According to r2SCAN meta-GGA, orthorhombic La₂RhIrGe₄ [Amm2, orthorhombic] has a bulk modulus of 110 GPa.
At the r2SCAN meta-GGA level, orthorhombic La₅RuGa₂ [Pbam, orthorhombic] shows a bulk modulus of 47 GPa.
At the r2SCAN meta-GGA level, tetragonal Ta₅Mn₄Ru [P4/mmm, tetragonal] shows a bulk modulus of 259 GPa.
At the r²SCAN+U level, tetragonal LiMnO2 [I41/amd] shows a bulk modulus of 113 GPa.
At the r2SCAN meta-GGA level, tetragonal VPd₅As [P4/mmm, tetragonal] shows a bulk modulus of 168 GPa.
At the r2SCAN meta-GGA level, C36 NbZn₂ shows a bulk modulus of 156 GPa.
According to r2SCAN meta-GGA, orthorhombic Mg₃Ga₅ [Cmcm, orthorhombic] has a bulk modulus of 56 GPa.
According to r2SCAN meta-GGA, orthorhombic BaCa₂Sn [Cmcm, orthorhombic] has a bulk modulus of 22 GPa.
According to r2SCAN meta-GGA, orthorhombic Tb₂Ir₃Ge₅ [Ibam, orthorhombic] has a bulk modulus of 154 GPa.
At the r2SCAN meta-GGA level, tetragonal Co₃NiAl₄ [P4/mmm, tetragonal] shows a bulk modulus of 178 GPa.
At the r2SCAN meta-GGA level, orthorhombic Hf₃Zr₂Al [Cmmm, orthorhombic] shows a bulk modulus of 104 GPa.
At the r²SCAN+U level, monoclinic BaCoF₅ [C2/m, monoclinic] shows a bulk modulus of 61 GPa.
At the r2SCAN meta-GGA level, tetragonal Co₃ZnAl₄ [P4/mmm, tetragonal] shows a bulk modulus of 148 GPa.
At the r2SCAN meta-GGA level, monoclinic Y₃Rh₇As₄ [C2/m, monoclinic] shows a bulk modulus of 163 GPa.
At the r2SCAN meta-GGA level, hexagonal La₃CoWO₆S₃ [P6₃/m, hexagonal] shows a bulk modulus of 115 GPa.
At the r2SCAN meta-GGA level, ScVP [P4/nmm] shows a bulk modulus of 148 GPa.
According to r2SCAN meta-GGA, tetragonal Sc₅Ni₄Au [P4/mmm, tetragonal] has a bulk modulus of 117 GPa.
According to r2SCAN meta-GGA, tetragonal CaPtAuAl₂ [P4/nmm, tetragonal] has a bulk modulus of 101 GPa.
At the r2SCAN meta-GGA level, triclinic Ba₃(PSe₄)(PO₄) [P1̄, triclinic] shows a bulk modulus of 36 GPa.
According to r2SCAN meta-GGA, Sr2Pt3AgGa4 [P-4m2] has a bulk modulus of 97 GPa.
At the r²SCAN+rVV10 level, monoclinic C₂H₆N₆O₂ [Cc, monoclinic] shows a bulk modulus of 24 GPa.
At the r2SCAN meta-GGA level, rhombohedral K₃LiPb₃O₈ [R3̄m, rhombohedral] shows a bulk modulus of 71 GPa.
At the r2SCAN meta-GGA level, LiErO2 [I41/amd] shows a bulk modulus of 114 GPa.
According to r2SCAN meta-GGA, triclinic Bi₃TaO₇ [P1̄, triclinic] has a bulk modulus of 84 GPa.
At the r2SCAN meta-GGA level, trigonal Ba₃SrGe₂O₈ [P3̄m1, trigonal] shows a bulk modulus of 74 GPa.
According to r2SCAN meta-GGA, Ta2VFe5B2 [P4/mbm] has a bulk modulus of 220 GPa.
At the r2SCAN meta-GGA level, tetragonal CaZr(AsO₄)₂ [I4̄m2, tetragonal] shows a bulk modulus of 148 GPa.
According to r²SCAN+rVV10, rhombohedral Sb₂TeS₂ [R3m, rhombohedral] has a bulk modulus of 37 GPa.
According to r2SCAN meta-GGA, TaVSi4 [P2] has a bulk modulus of 190 GPa.
According to r2SCAN meta-GGA, PtAu5 [Cmmm] has a bulk modulus of 170 GPa.
At the r2SCAN meta-GGA level, orthorhombic WNiRh [Imm2, orthorhombic] shows a bulk modulus of 293 GPa.
According to r²SCAN+U, triclinic Cr₃Sb(PO₄)₆ [P1, triclinic] has a bulk modulus of 66 GPa.